NaAu2 [Fd-3m], -1.5% biaxial strain in the (001) plane | PET-MAD-S 1.6 (machine-learned potential) | strain energy E_s: 2.645 meV atom⁻¹ | mean in-plane stress (negative in compression): -1.440 GPa